Computed values

a shorted capacitor of polar (Pca21) Hf0.5Zr0.5O2 (111) between Rh(111) electrodes, 6 cation planes thick, ordered alloy, fcc Rh strained to fit the film, abrupt single-domain model, polarization counted from cubic fluorite, with 1/2 H added for each outermost cation at its top interface, polarized away from the top interface | r2SCAN+rVV10 (remark: not checked against measurements) | out-of-plane E-field in the film (negative if depolarizing) 0.2 MV/cm
a-HfSiO4, reaction Hf-O + H2S → Hf-SH + H-O of one molecule with one Hf-O bond, one scissile bond of 2.09 Å selected for a low-lying transition state, with 6 O around the target Hf and 3 Hf around the leaving O, whose other bonds are at 97° and 151° to it | rev-vdW-DF2 on r2SCAN+rVV10 geometries (remark: the same calculation in r2SCAN+rVV10 missed its lab check on reaction energies; a learned potential made the glass; other bonds change too; the search is unsure in glasses with a metal; the attacked bond doesn't fully break) | reaction energy relative to the gas-phase molecule and the pristine glass (negative = exothermic) -0.15 eV
a-As2Se3, one He atom, site of lowest insertion energy in one supercell, nearest atom of the unperturbed glass 3.1 Å from its center, tightest contact He–As 3.20 Å | r2SCAN on r2SCAN+rVV10 geometries (remark: not checked against measurements; a learned potential made the glass) | gas insertion energy E_ins (w.r.t. the free gas, negative for binding) 0.07 eV
unpassivated MgO(100) surface, ligand transfer O* + SiF4 → O-SiF3* + F*, which hands F to a top Mg atom (originally bonded to 5 O), cell area 1.41 nm² | ωB97M-V//r2SCAN+rVV10 (remark: not checked against measurements; a halogen has also taken the site of a surface O) | ΔE (separated reactants → product, best site) -1.48 eV
bare, unpassivated (10-10) AlN, C atom (in C3H8N; bonded to 3 H and N) of reacted Hf(NEtMe)4 (split into C9H24HfN3 (on Al and N) and C3H8N (on Al)), adsorption density 0.59 nm⁻² | PBEsol ΔSCF on r2SCAN+rVV10 geometries (remark: not checked against measurements; other products may be lower) | C 1s binding-energy shift relative to gas-phase Hf(NEtMe)4 (C bonded to 3 H and N), averaged over 4 atoms of this kind -0.47 eV
CH2CH2OH* on cod-precovered Ru(0001) (1.3 cod/nm²), 1.59 nm² cell, cod: 1,5-cyclooctadiene | r2SCAN+rVV10//rev-vdW-DF2 (remark: the same calculation in rev-vdW-DF2 missed its lab check on clean surfaces) | ΔEf (vs. CH4(g), H2O(g), H2(g)) 1.45 eV
O vacancy with added S near the amorphous La2O3/amorphous SiO2 interface, at a depth of 0.5 Å in amorphous La2O3 from interface 1 | TASK (remark: one site in one model; a metastable level in HSE06; includes a wider rearrangement of the stack; its depth differs with its charge; the same calculation in HSE06 missed its lab check) | (-1/-2) charge transition level above the VBM of amorphous La2O3 2.69 eV
CH2C(CH2)N adsorbed on the Ni/Si-terminated (111) surface of NiSi precovered with Ni at 2.6 nm⁻², A = 1.16 nm² | r2SCAN+rVV10//rev-vdW-DF2 (remark: the same calculation in rev-vdW-DF2 missed its lab check on clean surfaces; the surface itself rearranges) | ΔE_ads relative to the clean surface (positive = weaker adsorption) 0.95 eV